Crystal	Functional	Stark-effect gap shift ΔEg [meV]
H|Ge1Si1|Cl at −2.5% strain with 16.5×10¹² holes per cm²	VASP (PBE, rigid bands)	44